Simulation summary

At the DFT (PBEsol) level, Cu2MgGeS2Te2 in Fmm2 (remark: without LO-TO splitting) shows a top zone-centre optical mode of 318 cm-1.